Simulation summary

Hf2Pd2Te7Cl (P-3m1, No. 164) (dopant pair: middle) was studied in optB88-vdW (remark: doubtful: it includes the strain energy of another functional's geometry), where its E_int of the pair (< 0 for attraction) equals 0.937 eV.
Sc4ZnPt7 (C2, No. 5) (two widely spaced dopants) was studied in r²SCAN (remark: doubtful), where its E_int of the pair (< 0 for attraction) equals 0.248 eV.